First-principles data

With transition-state theory on r²SCAN+rVV10 with PBEsol's prefactor, we obtain for a single In adatom at an A step (with a square microfacet) of Pd(111) (remark: this method missed its lab check on barriers; the slab's magnetism may be an artefact) a per-path rate constant for interlayer hopping down the step at 25 °C of 300000 s⁻¹, a per-path rate constant for interlayer hopping down the step at 100 °C of 6.6e+06 s⁻¹, a per-path rate constant for interlayer hopping down the step at 250 °C of 2.2e+08 s⁻¹ and a per-path rate constant for interlayer hopping down the step at 400 °C of 1.5e+09 s⁻¹.
With r²SCAN+rVV10, we obtain for wurtzite AlN with Ga on 12.5% of the cation sites and Y on 12.5% of the cation sites (stress-free, one quasi-random Al36Ga6Y6N48 cell, uniform polarization reversal through the layered hexagonal structure) a P<sub>s</sub> along c (ΔP/2) of 125.0 μC/cm², a mean anion shift relative to the cation sublattice of 1.182 Å and an effective anion charge averaged over the switching path of -2.98 e.
With r²SCAN+rVV10, we obtain for diamond(111), with one H on each top C atom, after replacing 1.1 H per nm² by Cl (simulation cell with a 0.88 nm² cross-section parallel to the surface) a mean net atomic charge (Bader) before modification, surface C that gains 1 added Cl neighbors of 0.02 e, a ⟨q<sub>Bader</sub>⟩ after modification, surface C coordinated by 1 added Cl of 0.08 e, an average initial length of the C–C back bonds left unbroken by the modification, for surface C atoms that bond to 1 added Cl of 1.532 Å and a mean bond distance from surface C carrying 1 added Cl to its back-bonded C neighbors, intact bonds, after modification of 1.533 Å.
With RPBE-D3//r²SCAN+rVV10, we obtain for Pt(MeCp)Me3 adsorbed on Ge(100)-(2×1), with one Cl on each dimer atom (adsorbed without dissociation, 0.78/nm²) (remark: not checked against measurements) an adsorption energy E<sub>ads</sub> (negative = exothermic) of -0.48 eV.
Calculations on an O atom (bonded to 2 In and 1 Ga; 2.75 Å from the defect) at an O vacancy (charge 0; the missing O was bonded to 3 Ga; nearest metals Ga at 1.5 Å, Ga at 2.0 Å, Ga at 2.1 Å, In at 3.5 Å and Ga at 3.7 Å) in amorphous indium gallium oxide with an atomic In:Ga ratio of 1:5 with LAK on r²SCAN geometries (remark: such values missed their lab check; a learned potential made the glass) yield a ¹⁷O QCC (C_Q) of 5.05 MHz.
Calculations on Se on O's site in bixbyite In2O3 (Ia-3) (charge +1, spin 1/2, about C1 symmetry, nucleus: O with 4 In at 2.22 to 2.49 Å and 1 Se at 2.36 Å, 2.36 Å from the atom with the most spin) with r²SCAN on HSE06 geometries (remark: this charge is never the stable one) yield a C<sub>Q</sub>(¹⁷O) of -4.56 MHz and a site spin magnetisation (Voronoi-cell integration) of 0.344 electrons.
With HSE06-D3(BJ)//r²SCAN+rVV10, we obtain for the etch step (*N)2(*NH)Si(NH2) + HF(g) + HF(g) → (*N)2(*NH)SiF + HF(g) + NH3(g) (HF replacing NH2, with a second HF as the proton's relay) on amorphous Si3N4 with 4.3 NH2 and 4.3 NH per nm² (at the Si that starts bonded to N at 1.71, N at 1.71, N at 1.81 and N at 1.85 Å, whose 1.71 Å bond breaks, 1.16 nm² cell) (remark: one patch of a glass that a learned potential made; one site of one small amorphous model; the surface is metastable, as it has a lower form) a calculated pre-reaction bandgap of the thin slab with surface states of 4.34 eV, an E<sub>HOMO</sub> (slab, before reaction, vs. vacuum) of -5.17 eV and a vacuum-referenced lowest unoccupied eigenvalue of the slab prior to the step of -0.83 eV.
With r²SCAN+rVV10, we obtain for a free-standing α-PbO<sub>2</sub>-type (Pbcn) SnO<sub>2</sub>(001) slab with 10 cation layers (Miller indices referred to a 4.7 × 5.7 × 5.2 Å cell, clean surface) (remark: not checked against measurements) an avg. bond length (cation layer no. 1 from the surface, top/bottom avg.) of 2.041 Å, an avg. bond length (cation layer no. 2 from the surface, top/bottom avg.) of 2.062 Å, an avg. bond length (cation layer no. 3 from the surface, top/bottom avg.) of 2.062 Å, an avg. bond length (cation layer no. 4 from the surface, top/bottom avg.) of 2.065 Å and an avg. bond length (cation layer no. 5 from the surface, top/bottom avg.) of 2.064 Å.